Computed values

AuIrSe₂ in #166 | PET-OMat-S (machine-learned potential) | incompressibility 92 GPa